Compound	Symmetry	Case	expt.	Method	Remark	Result
Hf2NbN3	P-3m1	uniaxially strained by +4.5% along [0001]	-	DFT (PBEsol)	-	N(E) within ~0.2 eV of E_F 0.330 states/eV per atom; uniaxial tensile stress (negative in compression) 14.26 GPa
AgNiAl2	Pmm2	pressurized to 16 GPa	-	r2SCAN+rVV10	-	N(E) within ~0.2 eV of E_F 0.354 states/eV per atom; Fermi-surface average of v_F 6.849 10⁵ m/s
γ-MoNi3	-	+2.25% shear, axes [010] and [001]	-	DFT (PBEsol)	-	N(E) within ~0.2 eV of E_F 0.780 states/eV per atom; E_strain 1.954 meV atom⁻¹; τ_shear 2.423 GPa
ZrCr2Nb2N5	Imm2	-	-	DFT (r2SCAN)	not the ground state	N(E) within ~0.2 eV of E_F 0.340 states/eV per atom; degree of spin polarisation around E_F 1.56 %
MoHfS4	P-6m2	-	-	DFT (r2SCAN)	-	N(E) within ~0.2 eV of E_F 0.192 states/eV per atom
L12 Pd3Au	Pm-3m	+2% biaxial strain parallel to (110), zero out-of-plane strain	-	DFT (PBEsol)	-	N(E) within ~0.2 eV of E_F 1.306 states/eV per atom; E_strain 15.63 meV atom⁻¹; avg. in-plane stress (+ = tension) 7.651 GPa
Fe	Fm-3m	-	Fe (Im-3m): shear modulus 81.6 GPa (293 K); Fe (bcc, Im-3m): Young's modulus 200 GPa (298 K)	DFT (LDA)	doubtful	N(E) within ~0.2 eV of E_F 1.569 states/eV per atom; Fermi-surface average of v_F 3.890 10⁵ m/s; G_Hill 199.6 GPa; polycrystalline Young's modulus (Hill) 501.7 GPa; elastic modulus C11 505.0 GPa; elastic modulus C12 263.4 GPa
GeSiCSn	R3m	+1.5% shear, axes [1-100] and [11-20]	-	DFT (PBE)	-	N(E) within ~0.2 eV of E_F 0.032 states/eV per atom; E_strain 0.910 meV atom⁻¹; τ_shear 1.015 GPa
CuBiSe2	Pmmn	-	-	PBE+D3	-	N(E) within ~0.2 eV of E_F 0.220 states/eV per atom
Li3Al2	R-3m	+3.6% biaxial strain in the (11-20) plane, other dimensions held	-	DFT (PBE)	-	N(E) within ~0.2 eV of E_F 0.203 states/eV per atom; E_strain 11.85 meV atom⁻¹; avg. in-plane stress (+ = tension) 3.159 GPa
LaCoO3	Imma	biaxially strained by -4.5% in the (010) plane	-	DFT (PBEsol)	-	N(E) within ~0.2 eV of E_F 0.529 states/eV per atom; degree of spin polarisation around E_F -44.77 %; largest local magnetic moment (spin contribution) 0.806 Bohr magnetons; E_strain 45.66 meV atom⁻¹; avg. in-plane stress (+ = tension) -15.83 GPa
WC-type NbN	P-6m2	at 2.5 GPa	-	DFT (PBE)	-	N(E) within ~0.2 eV of E_F 0.113 states/eV per atom
NbTiV2Si4	Pmmm	+1% biaxial strain in the (010) plane	-	DFT (PBE)	-	N(E) within ~0.2 eV of E_F 0.697 states/eV per atom
Co2NBr	P3m1	-	-	DFT (PBE)	doubtful	N(E) within ~0.2 eV of E_F 0.943 states/eV per atom; Fermi-surface average of v_F 1.786 10⁵ m/s; degree of spin polarisation around E_F -9.92 %; largest local magnetic moment (spin contribution) 1.491 Bohr magnetons
ZnCNi3	Pm-3m	+2% biaxial strain in the (001) plane	-	DFT (PBEsol)	-	N(E) within ~0.2 eV of E_F 0.815 states/eV per atom; E_strain 10.62 meV atom⁻¹; avg. in-plane stress (+ = tension) 7.937 GPa
CoNi3	Cmmm	biaxially strained by -2% in the (001) plane	unstrained CoNi3 (Fm-3m): ordered moment 1.9 μB (for Co, neutron diffraction)	DFT (r2SCAN)	-	N(E) within ~0.2 eV of E_F 0.982 states/eV per atom; Fermi-surface average of v_F 3.078 10⁵ m/s; degree of spin polarisation around E_F -73.88 %; largest local magnetic moment (spin contribution) 1.886 Bohr magnetons